Computed values

Calculations on alpha-quartz SiO2 [P3121] with MACE-MPA-0 (machine-learned potential) yield a relative energy vs. the P6222 polymorph of -3.32 meV/atom.

Calculations on CO2 [P42/mnm] with DFT-LDA yield a relative energy vs. the P6222 polymorph of 765.4 meV/atom.

Calculations on alpha-WSi2 with DFT-LDA yield a relative energy vs. the P6222 polymorph of -67.07 meV/atom.

With SevenNet-0 (machine-learned potential), we obtain for alpha-quartz GeO2 a relative energy vs. the P6222 polymorph of -54.10 meV/atom.

Calculations on TaSi2 [#191] with GGA-PBE (remark: doubtful: it includes the strain energy of another functional's geometry) yield a relative energy vs. the P6222 polymorph of 499.6 meV/atom.

With GFN1-xTB (tight binding), we obtain for TiO2 [#152] a relative energy vs. the P6222 polymorph of 0.00 meV/atom.